According to optB86b-vdW, BrCa2Cl2O2 (C2/m, monoclinic) (remark: doubtful: it includes the strain energy of another functional's geometry) has a mixing enthalpy with respect to C2/m Ca2O2Cl3 and C2/m Ca2O2Br3 of -25.43 meV/atom.